DFT results

With r²SCAN, we obtain for O-deficient, Ba-doped monoclinic ZrO2 (P21/c), 6.25% of cation sites holding Ba and 3.12% of O sites empty for charge neutrality (σ = 0, single SQS configuration, Zr30Ba2O62) a mean static relative permittivity at constant strain of 20.9, an ε_min^S (static, smallest principal value) of 17.4, an intermediate principal value of the clamped static dielectric tensor of 22.7 and an ε_max^S (static, largest principal value) of 22.7.

With PBE0-D3(BJ)/SMD//B3LYP-D4, we obtain for aqueous-phase Si–H bond breaking induced by OH⁻ in the Si(SiH3)(SnH3)(OH)–H cluster representing SiGeSn (3 added explicit waters, c(etchant) = 1 mol/L, along the associative path) (remark: this method missed its lab check; the change with temperature is unreliable) a log10(k_Eyring/s⁻¹) per bond at 80 °C with 1 mol/L etchant of 3.6.

Calculations on the reaction O-[C3H9Si]* + Hf(NMe2)4 → O-Hf(NMe2)3* + [C3H9Si]NMe2 (Hf(NMe2)4 = tetrakis(dimethylamido)hafnium) at a full inhibitor layer of (dimethylamino)trimethylsilane (bound by SiMe3(NMe2) + H* → SiC3H9* + C2H7N; 2.7 per nm²), less one molecule per cell, on a-Al2O3 with a surface OH coverage of 7.2 per nm² (1.11 nm² supercell, gas pressure 10 Pa) with transition-state theory on HSE06-D3(BJ)//r2SCAN+rVV10 (remark: not checked against measurements; one patch of a glass that a learned potential made; the slab has a lower form; with estimated vibrations) yield a log10(k/s⁻¹) from the adsorbed state at 250 °C of -4.0.

Calculations on the aqueous conversion of [Ta(C10H12N2O8)(OH)(H2O)] (square antiprismatic, singlet, ligand bound by 2 amine N and 4 carboxyl O) to [Ta(C10H12N2O8)(OH)] (pentagonal bipyramidal, singlet, ligand bound by 2 amine N and 4 carboxyl O) (balanced by liquid water; ligand, in any protonation state: ethylenediaminetetraacetate) with r2SCAN-D4/SMD//B3LYP-D4 with no outer waters (remark: not checked against measurements) yield a ΔG⦵ at 25 °C of -12.2 kJ/mol.